Calculated properties

r2SCAN+rVV10 gives BiOCl(001) on top of InSbS₃(001) a work per unit area to separate the interface into two free surfaces of 0.216 J m-2, a shortest interatomic distance across the interface of 3.41 Å and a dipole-induced potential shift at the interface of -0.0986 eV.
r2SCAN+rVV10 predicts that hexagonal BN(0001) on top of PbTi₃O₇(001) has a work per unit area to separate the interface into two free surfaces of 0.347 J m-2, a shortest interatomic distance across the interface of 2.75 Å and a dipole-induced potential shift at the interface of -0.244 eV.